Simulation summary

rutile TiO2, (100) film strained 25% of the way to the lattice of WO2, space group Pnnm, the ideal rutile cell's axes by PBEsol on r²SCAN+rVV10 geometries (remark: this method missed its lab check) => optical dielectric constant along the a axis 7.19, ε<sub>∞</sub> (E ∥ b) 7.33, optical-frequency dielectric constant for E ∥ c 8.84
isolated neutral Na–Lu atom pair, lowest-energy state found, classical scattering from the repulsive branch, as a function of c.m. collision energy by scalar-relativistic PBE0 (remark: not checked against measurements) => momentum-transfer cross section at 100 eV 3.57 Å², momentum-transfer cross section at 300 eV 2.05 Å², momentum-transfer cross section at 1000 eV 1.06 Å², momentum-transfer cross section at 3000 eV 0.530 Å²